Computed values

Crystal	Symmetry	System	Method	Remark	Result
monoclinic ZrO₂	-	N dopant on an O site next to an Al dopant on a Zr site, charge -1, spin 1/2, on the O site with 3 Zr at a mean 2.09 Å, about C1 symmetry, nucleus: Zr with 6 O at 2.04 to 2.29 Å and 1 N at 2.20 Å, 2.2 Å from the atom with the most spin	DD-PBE0 on HSE06 geometries	this charge is never the stable one	e²qQ/h (⁹¹Zr) -23.3 MHz; spin-up minus spin-down electron count in the atom's Voronoi cell 0.001 electrons
zircon-type ZrSiO₄	-	silicon–oxygen divacancy, charge -3, spin 1/2, about Cs symmetry, nucleus: Zr with 7 O at 2.14 to 2.30 Å, with the most spin	PBEsol on HSE06 geometries	not checked against measurements	e²qQ/h (⁹¹Zr) -22.8 MHz
HfZrO₄	Pc, monoclinic	vacancy on the O sublattice next to a Ga dopant on a Hf site, polar orthorhombic phase, Hf and Zr in alternate (001) planes, charge 0, spin 1/2, on the O site with 2 Hf and 1 Zr at a mean 2.11 Å, about C1 symmetry, nucleus: Zr with 6 O at 2.01 to 2.19 Å, 3.98 Å from the atom with the most spin	DD-PBE0 on HSE06 geometries	this charge is never the stable one	e²qQ/h (⁹¹Zr) -73.5 MHz; spin-up minus spin-down electron count in the atom's Voronoi cell 0.070 electrons
baddeleyite-type HfO₂	-	Zr dopant on a Hf site next to an In dopant on a Hf site, charge 0, spin 1/2, about C1 symmetry, nucleus: Zr with 7 O at 2.02 to 2.27 Å, part of the defect, 3.87 Å from the atom with the most spin	PBEsol on HSE06 geometries	-	e²qQ/h (⁹¹Zr) -27.0 MHz; spin-up minus spin-down electron count in the atom's Voronoi cell -0.001 electrons